Computed values

## WN (tungsten mononitride) in No. 194
r2SCAN results
density of states within about 0.2 eV of the Fermi energy: 0.302 states/eV per atom

## WHfS4 in No. 156, with the lattice vectors of WHfSe4
rev-vdW-DF2 results
density of states within about 0.2 eV of the Fermi energy: 0.304 states/eV per atom

## Ir5Ni2Pt in No. 6, pressure: 6 GPa
rVV10 results
density of states within about 0.2 eV of the Fermi energy: 1.326 states/eV per atom

## VReSe4 in No. 187, pressure: 1.5 GPa
rev-vdW-DF2 results
density of states within about 0.2 eV of the Fermi energy: 0.902 states/eV per atom
spin polarization near the Fermi level: 8.05 %
largest atomic spin magnetic moment: 0.259 Bohr magnetons

## Mo4Te3 in No. 166
r2SCAN+rVV10+SOC results
density of states within about 0.2 eV of the Fermi energy: 0.722 states/eV per atom

## LuWAs3 in No. 167, pressure: 4 GPa
SCAN results
density of states within about 0.2 eV of the Fermi energy: 0.603 states/eV per atom

## AgCuCoSn in No. 216, pressure: 2.5 GPa
r2SCAN results
density of states within about 0.2 eV of the Fermi energy: 0.285 states/eV per atom
average electron speed at the Fermi level: 7.944 10⁵ m/s
spin polarization near the Fermi level: -12.10 %

## Ca2SnPBr3 in No. 123
AM05 results
density of states within about 0.2 eV of the Fermi energy: 0.109 states/eV per atom